DFT results

a-SiBCN (8 at.% H, Si$_{28}$B$_{24}$N$_{54}$C$_{8}$H$_{10}$ supercell), one Kr atom, guest stationary in the most stable position of one cell, its centre 3.08 Å from the nearest atom of the empty glass, nearest guest–host pair Kr–H at 3.08 Å by r2SCAN+rVV10 (remark: the glass is a bond-switching model) => largest harmonic wavenumber of the guest species with the host immobilized 40 cm-1, guest harm. vib. freq. (2nd highest, glass fixed) 30 cm-1, 3rd highest harmonic frequency of the guest (host atoms fixed) 20 cm-1
the reaction Al(CH3CH(CH2)CH3)(CH3CH(CH3)O)* → Al(CH3CH(CH2)CH3)* + CH3CH(CH3)O* on Al-terminated Al3Ti(110) by harmonic transition-state theory on rev-vdW-DF2 (remark: this method missed its lab check on barriers; the saddle has no imaginary mode on a rigid slab) => log10 of the forward rate constant in s⁻¹ at 200 °C 4.6, log10 of the forward rate constant in s⁻¹ at 300 °C 5.9, log10 of the forward rate constant in s⁻¹ at 400 °C 6.9, log10 of the site-normalized backward rate constant in s⁻¹ at unit coverages, 300 °C 8.9
TiN [Fm-3m], (553) surface, unreconstructed, vicinal to N-ended (111), second lowest-energy edge termination in PBEsol at midway chemical potentials, whose least coordinated atom is N with 2 neighbours, with 0.33 more N atoms per period than the crystal and its terraces would have by r2SCAN+rVV10 on rescaled PBEsol geometries (remark: not checked against measurements; run without spin, though a magnetic state lies lower) => electron work function 7.36 eV; vs experiment: TiN (Fm-3m): work function 4.7 eV
Mo deposition via MoCl$_{5}$(g) + 5/4 Si$_{2}$H$_{6}$(g) → Mo(s) + 5/2 SiCl$_{2}$(g) + 15/4 H$_{2}$(g) by CCSD(T) with measured sublimation enthalpies => enthalpy change of the reaction at 298 K -1.27 eV
bare Ge(100), with buckled dimers (p(2×2)), intact adsorbed pyridine, coverage 0.78 per nm² by r2SCAN on r2SCAN+rVV10 geometries => adsorbate-induced vacuum level shift relative to the adsorbate-free surface -1.17 eV
step in which adsorbed MoCl$_{5}$ and adsorbed SiI$_{3}$ react to give adsorbed MoCl$_{4}$ and adsorbed SiClI$_{3}$ on Si-terminated Mo$_{3}$Si(110) by RPBE//rev-vdW-DF2 => activation barrier with respect to the separately adsorbed reactants 1.05 eV
near-interfacial H_i defect in an a-HfO$_{2}$/a-InGa$_{3}$Zn$_{2}$O$_{8}$ stack, depth of 6.0 Å in amorphous HfO$_{2}$ from interface 2, 1 O neighbor(s) in charge state +1, 2 Hf neighbor(s) in charge state -1 by HSE06 (remark: one site in one model; a metastable level; this method missed its lab check; includes rebonding) => vertical charge transition level above the VBM of amorphous InGa$_{3}$Zn$_{2}$O$_{8}$ (charge -1 → 0) 0.22 eV, Franck-Condon relaxation energy in charge state 0 after the vertical transition from -1 1.51 eV, configuration coordinate displacement ΔQ for the 0/-1 transition 13.3 amu^½ Å
otherwise H-covered AlN(0001), reaction NH2* + H* → NH3(g) (recombinative desorption) at two neighbouring top atoms (Al-NH2 and Al-H), H on three top atoms in four, 1.00 nm² cell by r2SCAN+rVV10 (remark: the surface rearranged as it relaxed; charges from the smooth valence density) => transition-state Bader charge of the reacting hydrogen atom -0.24 e, transition-state Bader charge of the reacting nitrogen atom -1.51 e